r²SCAN run on LiHg2InS4 (I-4) finished: shear modulus μ = 16 GPa, E-modulus = 44 GPa